First-principles data

* rhombohedral RbK2LaBr6 (space group R3), -1% biaxial strain parallel to (0001): GGA-PBEsol (remark: without LO-TO splitting) highest Γ-point phonon frequency 163 cm-1
* rhombohedral ordered CdSe0.2Te0.8 (space group R3m), lattice parameters set to Hg5SeTe4 values: PET-OMat-S (machine-learned potential) (remark: without LO-TO splitting) highest Γ-point phonon frequency 168 cm-1